Simulation summary

Compound & Space group & System & Method & ΔHf of the defect at EF = E_VBM + Eg/2 in its most favorable growth limit [eV] \\
\hline
strontium bismuth oxide SrBi₂O₄ & C2/m & Ni_Bi & the study of a defect (r2SCAN+rVV10, against HSE06's band edges) & 1.21 \\
GaCuTeSe & I2₁2₁2₁ & Ni_Cu & the study of a defect (r2SCAN+rVV10, against HSE06's band edges) & 0.62 \\